{"formula": "Ti4FeRu5", "sg": "P4/mmm, tetragonal", "xc": "DFT-r2SCAN", "plasma frequency [eV]": 3.97, "rms Fermi velocity [×10⁵ m/s]": 5.97, "resistivity times mean free path [×10⁻¹⁶ Ω m²]": 19.7, "lowest plasma frequency [eV]": 2.68, "highest plasma frequency [eV]": 4.47, "resistivity times mean free path along best axis [×10⁻¹⁶ Ω m²]": 15.4}
{"formula": "Mn2Ni5Al", "sg": "Fmmm, orthorhombic", "xc": "DFT-r2SCAN", "plasma frequency [eV]": 2.55, "rms Fermi velocity [×10⁵ m/s]": 1.88, "resistivity times mean free path [×10⁻¹⁶ Ω m²]": 18.1, "lowest plasma frequency [eV]": 2.12, "highest plasma frequency [eV]": 2.85, "resistivity times mean free path along best axis [×10⁻¹⁶ Ω m²]": 15.1}